First-principles data

monoclinic ZrO2 (P21/c), Si on Zr's site next to interstitial H, charge 0, spin 1/2, about C1 symmetry, nucleus: Zr with 7 O at 2.04 to 2.27 Å, 3.37 Å from the atom with the most spin / DD-PBE0 on HSE06 geometries (remark: this charge is never the stable one; the isotropic part is numerically unsure by about 3 MHz; the isotropic part lacks core polarization) / isotropic ⁹¹Zr HFCC -6.86 MHz